DFT results

| formula | space group | system | theory | electron affinity [eV] |
|---|---|---|---|---|
| rhombohedral SrHfCO(11-20) surface | R3m | 6.9-Å-thick slab | GGA-PBE | 2.05 |
| rhombohedral ordered In0.5Al0.5Bi(11-20) surface | R-3m | 4.3-Å-thick slab | LDA | 4.48 |